CdSc4Sb4Se [R3m] by PBEsol → formation energy -0.4 eV/atom
orthorhombic SrMgLa2O5 [Immm] by MACE-MPA-0 (machine-learned potential) → volume 15 Å³/atom
Zn2SSe [P3m1] by SevenNet-l3i5 (machine-learned potential) → volume 22 Å³/atom
tetragonal O [P4_12_12] by PBEsol+D3 → volume 16 Å³/atom
monoclinic Rb2Te5 [C2/m] by PET-MAD-S 1.6 (machine-learned potential) → volume 40 Å³/atom
monoclinic Nb2NiSb [P2_1/m], using the Nb2NiAs cell parameters by PET-OMat-S (machine-learned potential) → shear modulus (Hill average) 48.78 GPa, Young's modulus (Hill average) 137.5 GPa, Poisson's ratio (Hill average) 0.409, longitudinal speed of sound in a polycrystal 5.712 km/s, transverse speed of sound in a polycrystal 2.242 km/s, elastic Debye temperature 302.3 K
cubic Al4As3N [Pm-3m] by PET-OMat-S (machine-learned potential) → formation energy 0.0 eV/atom
orthorhombic Hf4Zr2CoBi2 [Amm2] by MACE-MPA-0 (machine-learned potential) (remark: without LO-TO splitting) → highest zone-center phonon 192 cm-1
NiPd2Fe [P4/mmm] by r2SCAN → lowest optical phonon at the zone centre (negative if imaginary) 131.9 cm⁻¹
orthorhombic PtCu3 [Pmm2], -2% [010] uniaxial strain by MEAM (force field) (remark: doubtful: it relaxed to a cell whose proportions differ from the given one's by over 8%) → volume 13 Å³/atom
orthorhombic InAl3P4 [Amm2], (100) biaxial strain, ε = -2% by PBEsol → energy relative to the unstrained cell 8.742 meV/atom, mean in-plane stress, positive in tension -3.241 GPa
orthorhombic SrZrO3 [Cmcm], [100]–[001] shear strain: +3.6% by PBEsol → energy relative to the unstrained cell 4.623 meV/atom, shear stress 2.985 GPa
Ca2MgSe3 [Immm] by PBEsol (remark: doubtful) → electron effective mass 0.39 m_e
rhombohedral Fe5Al2 [R-3m] by PBEsol → volume 12 Å³/atom
tetragonal Ni3Pt4Cu [P4/mmm] by HSE06 (remark: doubtful) → volume 14 Å³/atom
trigonal PbSi3 [P3m1] by MN12-SX → computed band gap 0.0 eV
rhombohedral CaBr2 [R-3m], using the SrBr2 cell parameters by HSE06+BSE → binding energy of the lowest direct exciton 0.720 eV, energy of the lowest bright exciton 4.519 eV, refractive index at 589 nm with excitons 1.831
Pb2ZnS3 [Immm] by PET-OMat-S (machine-learned potential) (remark: without LO-TO splitting) → highest zone-center phonon 232 cm-1
VSe [P63/mmc], +2.4% biaxial strain in the (10-10) plane, other dimensions held by HISS (remark: not the ground state) → computed band gap 2.6 eV
rhombohedral BaSiO3 [R-3m] by CHGNet 0.3.0 (machine-learned potential) → volume 12 Å³/atom
Mg2Au2Ga [Immm] by WC (remark: doubtful: it includes the strain energy of another functional's geometry) → formation energy -0.5 eV/atom
cubic TaRh3B [Pm-3m] by LDA → computed band gap 0.0 eV
tetragonal Rh2AgCu3 [P4/mmm] by HSE06 (remark: doubtful) → formation energy 0.1 eV/atom
tetragonal In2AlSe4 [P-42c] by MS-PBEl → formation energy -0.5 eV/atom
MgZrN2 [I41/amd] by PBEsol → lattice constant a 4.442 Å, lattice constant c 9.149 Å, density 5.282 g/cm³, mean distance to the nearest neighbour 2.207 Å
rhombohedral In2Al3AsP4 [R3m], (0001) biaxial strain, ε = -1.6% by MACE-MPA-0 (machine-learned potential) → volume 23 Å³/atom
tetragonal SrMgSb [I4/mmm], using the CaMgSb cell parameters by r2SCAN+SOC → density of states within about 0.2 eV of the Fermi level 0.230 states/eV per atom
orthorhombic Zn4SSe3 [Amm2], -0.5% [010] uniaxial strain by HSE06 → computed band gap 2.5 eV
rhombohedral AgAu3Al4O8 [R-3m] by HSE06 → volume 11 Å³/atom
hexagonal YAlCO [P6_3mc] by ωB97X → onset of strong absorption (10 per μm) 8.086 eV, reflectance at 589 nm 11.77 %, refractive index at 589 nm 2.045, extinction coefficient at 589 nm 0.000, refractive index at 193 nm 2.368, extinction coefficient at 193 nm 0.000
gupeiite (Fe3Si), -3% [111] uniaxial strain by PBEsol → magnetic moment 1.1 μB/atom [lab value: unstrained Fe3Si (D0_3, Fm-3m): saturation moment per atom = 1.27 μB (6.5 K, bulk, prepared at 800 C)]
PtPd3P [C2/m], +2% biaxial strain in the (001) plane by HSE06 → computed band gap 0.0 eV